DFT results

Calculations on the vapor-phase reaction of NiCl₂(TMEDA) with SiH(CH₃)₃ to form NiHCl(TMEDA) and SiCl(CH₃)₃ (tmeda: tetramethylethylenediamine) with transition-state theory with Eckart tunneling on PBE0-D3(BJ)//ωB97X-D3(BJ) (remark: not checked against measurements) yield a log10 k_HPL at 100 °C (k in cm³/molecule/s) of -27.4, a log10 k_HPL at 200 °C (k in cm³/molecule/s) of -25.0, a log10 k_HPL at 300 °C (k in cm³/molecule/s) of -23.4 and a log10 k_HPL at 400 °C (k in cm³/molecule/s) of -22.3.

With PBEsol on HSE06 geometries, we obtain for Pd on Zr's site in monoclinic ZrO2 (P21/c) (charge +1, spin 1/2, about C1 symmetry, nucleus: Zr with 7 O at 2.04 to 2.30 Å, 4.78 Å from the atom with the most spin) (remark: hardly checked against measurements for such a metal; a lower, rearranged state exists; the isotropic part is numerically unsure by about 3 MHz; the isotropic part lacks core polarization) a ⁹¹Zr isotropic hyperfine coupling constant of 0.00 MHz.

Calculations on PtF₆* → PtF₅* + F* on Pt(111) with harmonic transition-state theory on rev-vdW-DF2 (remark: this method missed its lab check on barriers) yield a log₁₀ of the forward rate constant kf (s⁻¹) at 200 °C of 3.9, a log₁₀ of the forward rate constant kf (s⁻¹) at 300 °C of 5.5, a log₁₀ of the forward rate constant kf (s⁻¹) at 400 °C of 6.7, a 300 °C reverse rate constant per site at unit coverages, log10(k/s⁻¹) of 2.3 and a log10 γ at 300 °C, γ = reaction probability per gas-surface collision of 0.0.

Calculations on an O atom (neighbours Ga at 1.85 Å (which has 4 O), Zn at 1.93 Å (5 O), Zn at 1.93 Å (4 O)) in In-Ga-Zn oxide (amorphous, 1:1:4 metal atomic ratio) (defect-free, quenched sample 5) with HSE06 ΔSCF on r2SCAN geometries (remark: not checked against measurements; a learned potential made the glass) yield a ΔBE(O 1s) relative to the O mean in the defect-free film of 0.14 eV.